First-principles data

* rhombohedral Al<sub>2</sub>In<sub>3</sub>P<sub>4</sub>Sb (R3m, no. 160): SevenNet-l3i5 (machine-learned potential) lowest zone-centre optic mode frequency (negative when imaginary) 32.04 cm⁻¹
* monoclinic NiPtPd<sub>8</sub>Bi<sub>2</sub> (C2/m, no. 12): GGA-PBEsol lowest zone-centre optic mode frequency (negative when imaginary) 71.29 cm⁻¹
* stannite Ag<sub>2</sub>CdSnSe<sub>4</sub>: GGA-PBEsol lowest zone-centre optic mode frequency (negative when imaginary) 27.68 cm⁻¹
* Sn3S2Te4 (P3m1), on the lattice of Zr3S2Te4: r2SCAN+rVV10 lowest zone-centre optic mode frequency (negative when imaginary) 17.44 cm⁻¹
* linzhiite (iron disilicide), +1% uniaxial strain along [001]: HSEsol lowest zone-centre optic mode frequency (negative when imaginary) 235.4 cm⁻¹
* rhombohedral Y<sub>2</sub>SSe<sub>2</sub> (R-3m, no. 166): r2SCAN+D3(BJ) lowest zone-centre optic mode frequency (negative when imaginary) 57.00 cm⁻¹
* monoclinic chlorine monofluoride (P2<sub>1</sub>/c, no. 14), at 4.5 GPa: r2SCAN+D3(BJ) lowest zone-centre optic mode frequency (negative when imaginary) 87.28 cm⁻¹
* WPd3 (I4/mmm), +1% uniaxial strain along [110]: EAM (force field) lowest zone-centre optic mode frequency (negative when imaginary) 115.5 cm⁻¹
* NbCo5 (P-62m), on the lattice of MnCo5: GGA-PBEsol lowest zone-centre optic mode frequency (negative when imaginary) 186.6 cm⁻¹
* hexagonal LiSrP (P-6m2, no. 187), +1.2% biaxial strain in the (11-20) plane: HSE lowest zone-centre optic mode frequency (negative when imaginary) 121.7 cm⁻¹
* V3C4 (Immm), on the lattice of V3B4: r²SCAN lowest zone-centre optic mode frequency (negative when imaginary) 92.86 cm⁻¹
* orthorhombic TiW<sub>2</sub>NbSi<sub>4</sub> (Pmm2, no. 25): GGA-PBEsol lowest zone-centre optic mode frequency (negative when imaginary) 58.91 cm⁻¹, electron-phonon coupling constant λ 0.605, electron mean free path λ (300 K) 4.639 nm
* cubic CuZnIn (F-43m, no. 216), on the lattice of PtZnIn: r²SCAN lowest zone-centre optic mode frequency (negative when imaginary) 100.6 cm⁻¹, electron-phonon coupling constant λ 0.523, electron mean free path λ (300 K) 12.12 nm
* trigonal Cd<sub>3</sub>HgZn<sub>2</sub>Te<sub>6</sub> (P3m1, no. 156), at 1.5 GPa: PET-OMat-S (machine-learned potential) lowest zone-centre optic mode frequency (negative when imaginary) 16.17 cm⁻¹
* AgAsO3 (C2/m): SevenNet-0 (machine-learned potential) lowest zone-centre optic mode frequency (negative when imaginary) 55.19 cm⁻¹
* tetragonal Al<sub>2</sub>SiTe (I-42d, no. 122): r²SCAN lowest zone-centre optic mode frequency (negative when imaginary) 81.09 cm⁻¹
* LaAuPd2 (R3m): GGA-PBEsol lowest zone-centre optic mode frequency (negative when imaginary) 33.62 cm⁻¹
* orthorhombic TiTaCo<sub>2</sub>Si<sub>2</sub> (Amm2, no. 38), -3.6% biaxial strain in the (010) plane: r²SCAN lowest zone-centre optic mode frequency (negative when imaginary) 97.92 cm⁻¹
* K2GeCl6 (I4/m), +4.5% shear strain between [100] and [001]: GGA-PBEsol lowest zone-centre optic mode frequency (negative when imaginary) 28.67 cm⁻¹, average ε<sub>∞</sub> 3.059, long-wavelength index of refraction (isotropic average) 1.749
* tetragonal tantalum arsenide (I4<sub>1</sub>md, no. 109): LDA lowest zone-centre optic mode frequency (negative when imaginary) 126.6 cm⁻¹
* Ge₆SSeTe₄ (P3m1, trigonal), (0001) plane strained biaxially by -3%, remaining dimensions unchanged: r2SCAN+rVV10 lowest zone-centre optic mode frequency (negative when imaginary) 37.03 cm⁻¹
* tetragonal Al<sub>3</sub>P<sub>2</sub>As (P-4m2, no. 115): GFN1-xTB (tight binding) lowest zone-centre optic mode frequency (negative when imaginary) 60.56 cm⁻¹
* monoclinic MgCdZn<sub>2</sub>Se<sub>2</sub>S<sub>2</sub> (C2, no. 5), -0.75% biaxial strain in the (001) plane: HSE lowest zone-centre optic mode frequency (negative when imaginary) 68.52 cm⁻¹
* HfTiAg2 (P4mm): r²SCAN lowest zone-centre optic mode frequency (negative when imaginary) 119.7 cm⁻¹